Calculated properties

the cerium zinc arsenide Ce₂ZnAs₄ (P4̄m2) was studied in r2SCAN+rVV10, where its density ρ equals 6.81 g/cm3, its ΔE vs. competing phases equals 5 meV/atom, its cohesive energy per atom equals 4.29 eV atom⁻¹ and its Fermi-level density of states equals 0.71 per eV per atom.

Ce3Th4O14 (C2/m) was studied in DFT (r2SCAN), where its density ρ equals 8.80 g/cm3, its ΔE vs. competing phases equals 8 meV/atom and its cohesive energy per atom equals 7.58 eV atom⁻¹.

Within DFT (r2SCAN), the tantalum tin carbide Ta₂SnC (P6₃/mmc) is found to have a density ρ of 13.05 g/cm3, a ΔE vs. competing phases of 146 meV/atom, a cohesive energy per atom of 7.07 eV atom⁻¹ and a Fermi-level density of states of 0.36 per eV per atom.

Within r2SCAN+rVV10, rubidium tetrafluoroaluminate (P6̄2m) is found to have a density ρ of 3.67 g/cm3, a ΔE vs. competing phases of 13 meV/atom and a cohesive energy per atom of 5.02 eV atom⁻¹.

AgIn (Pm-3m) was studied in DFT (r2SCAN), where its density ρ equals 8.93 g/cm3, its ΔE vs. competing phases equals 110 meV/atom, its cohesive energy per atom equals 2.59 eV atom⁻¹ and its Fermi-level density of states equals 0.35 per eV per atom.

Heusler SnMnNi₂ (Fm3̄m) was studied in DFT (r2SCAN), where its density ρ equals 8.86 g/cm3, its ΔE vs. competing phases equals 11 meV/atom, its cohesive energy per atom equals 4.19 eV atom⁻¹ and its Fermi-level density of states equals 0.50 per eV per atom.

the magnesium indium tantalum oxide Mg₂InTaO₆ (R3) was studied in DFT (r2SCAN), where its density ρ equals 6.53 g/cm3, its ΔE vs. competing phases equals 21 meV/atom and its cohesive energy per atom equals 5.85 eV atom⁻¹.

the barium nickel sulfide Ba₆Ni₂₅S₂₇ (Pm3̄m) was studied in DFT (r2SCAN), where its density ρ equals 5.21 g/cm3, its ΔE vs. competing phases equals 41 meV/atom, its cohesive energy per atom equals 4.42 eV atom⁻¹ and its Fermi-level density of states equals 0.72 per eV per atom.